compound & case & functional & remark & result \\
\hline
pristine (10$\bar{1}$0) facet of β-phase Si$_{3}$N$_{4}$ & surface N atom (bonded to 3 Si; 2.0 Å below the adsorbate-free surface's top heavy atom; N-Si 1.73 to 1.77 Å) beside reacted HfCl4 (split into Cl2Hf (on N and Si) and 2 × Cl (on Si)), adsorbed at an areal density of 0.76/nm² & HSE06 ΔSCF on r2SCAN+rVV10 geometries & its lab check passed, but had no case like this; other products may be lower & core-level N 1s binding energy (from the vacuum level of the adsorbate-free surface, calibrated to one measured line) 403.64 eV; core-level N 1s binding-energy shift (relative to the substrate's own line) 0.05 eV \\
hydroxylated α-cristobalite SiO$_{2}$(101) (single silanols, 4.9 OH/nm²) & N atom (in a molecule with no bond to the surface; bonded to H, N and C; donating an H bond to O) of intact adsorbed benzotriazole, adsorbed at an areal density of 0.61/nm² & PBEsol ΔSCF on r2SCAN+rVV10 geometries & its lab check passed, but had no case like this & core-level N 1s binding energy (from the vacuum level of the adsorbate-free surface, calibrated to one measured line) 406.76 eV \\
HfO$_{2}$ (amorphous, 6.7 surface OH per nm²) & N atom (bonded to 2 C and Sn; one of 2 alike) of intact adsorbed Sn(NMe2)4, adsorbed at an areal density of 0.84/nm² & r2SCAN ΔSCF on r2SCAN+rVV10 geometries & its lab check passed, but had no case like this; one small patch, and a learned potential made the glass; at best metastable, as a reacted form is lower; a bond of the surface opens & core-level N 1s binding energy (from the vacuum level of the adsorbate-free surface, calibrated to one measured line) 402.52 eV \\
bare Mo(110) & N atom (in C2H6N; bonded to 2 C, and to 2 Mo of the surface) of reacted Mo(NtBu)2(NMe2)2 (split into C10H24MoN3 (on Mo) and C2H6N (on Mo)), coverage 0.65 per nm² & RPBE ΔSCF on r2SCAN+rVV10 geometries & its lab check passed, but had no case like this; other products may be lower & core-level N 1s binding energy (from the Fermi level, calibrated to one measured line) 398.50 eV \\